| crystal | space group | system | functional | remark | maximum zone-center phonon frequency (no LO-TO splitting) [cm⁻¹] |
|---|---|---|---|---|---|
| Sn2SSe | I41/amd | keeping the Pb2SSe lattice | PET-MAD-S 1.6 (machine-learned potential) | without LO-TO splitting | 142 |
| SnSi3 | Cm | - | PBEsol | without LO-TO splitting | 484 |
| Cu2In | Cmcm | +1.5% equibiaxial strain in (001) | r2SCAN | without LO-TO splitting | 223 |
| Sr2FeTaO6 | Fm-3m | - | r2SCAN | not the ground state; without LO-TO splitting | 861 |